First-principles data

compound  space group  functional  result
MgRb3Cs3Cl8  R-3m, No. 166  r2SCAN+rVV10  formation energy per atom -2.3 eV per atom
Pt5Sc  P-62m, No. 189  r2SCAN  interband ε_2 at 0.5 eV 119; interband ε_2 at 0.75 eV 56; interband ε_2 at 1 eV 42; interband ε_2 at 1.25 eV 33; interband ε_2 at 1.5 eV 34; interband ε_2 at 2 eV 20
Y5SbTe4  I4/mmm, No. 139  r2SCAN+rVV10  mean Bader effective charge Q_B of Y 1.64 e; mean Bader effective charge Q_B of Sb -1.95 e; mean Bader effective charge Q_B of Te -1.56 e
Zn15Cu2Y2  R-3m, No. 166  r2SCAN  formation energy per atom -0.3 eV per atom
CuTaGe2  P4/nmm, No. 129  r2SCAN  interband ε_2 at 3 eV 18; interband ε_2 at 5 eV 15
Ag3Ca2Ba  P4/mmm, No. 123  r2SCAN  bare conduction-electron plasma energy E_p 4.34 eV; minimum unscreened ħω_p over polarizations 4.28 eV; lowest plasmon frequency 7.01 eV; −ε_1/ε_2 at 633 nm 0.06; solar absorptance of an opaque sample 37 %; luminous transmittance T_lum for a 10 nm thin film 36 %
MnZn2  P6/mmm  r2SCAN  product of resistivity and electron mean free path along the least favourable axis 18.6 ×10⁻¹⁶ Ω m²
V2Bi4O11  Cm, No. 8  r2SCAN with spin–orbit coupling  valence-band spin splitting 8 meV; linear spin-splitting coefficient for holes 0.18 eV Å; SOC-induced conduction-band spin splitting 120 meV
Ba2SiO4  Pnma, No. 62  r2SCAN with spin–orbit coupling  valence-band spin splitting 0.00 meV; linear spin-splitting coefficient for holes 0.00 eV Å; SOC-induced conduction-band spin splitting 0.00 meV; linear spin-splitting coefficient of the conduction band 0.00 eV Å
AgNaS5  P2/c, No. 13  HSE06  calculated smallest direct gap 2.33 eV; calculated E_g (with SOC) 2.30 eV
C4H12Cl2FeO4  P21/c, No. 14  r2SCAN+rVV10  net magnetic moment μ 0.0 Bohr magnetons per atom
monoclinic Pb3P2O8  C2/c, No. 15  r2SCAN+rVV10  CB effective mass m_n* within the layers 0.78 mₑ; conduction-band density-of-states effective mass 1.6 mₑ; N_c at 300 K 5.1e+19 cm^-3; energy separation between the two lowest conduction bands 0.04 eV; hole mass 2.2 mₑ; in-plane hole effective mass 2.1 mₑ
MnLaSrN4  P21/m, No. 11  r2SCAN shifted to the HSE06 gap  refractive index extrapolated to infinite wavelength 2.64; ε_∞ 6.95; real refractive index (589 nm) 3.04; static electronic birefringence 0.156; birefringence value (Δn) at λ = 589 nm 0.232; direct absorption edge (α = 1 μm⁻¹) 2.23 eV
Mo3WNb4  P4/mmm, No. 123  r2SCAN  interband ε_2 at 3 eV 21; interband ε_2 at 5 eV 21
Ir4CeB4  P42/n, No. 86  r2SCAN  N(E_F) 0.40 per eV per atom
CsMg2Zn2P3  Pmmm  r2SCAN shifted to the HSE06 gap  refractive index n_a at 589 nm 3.12; refractive index along the b axis at 589 nm 3.17; n (E ∥ c, λ = 589 nm) 3.04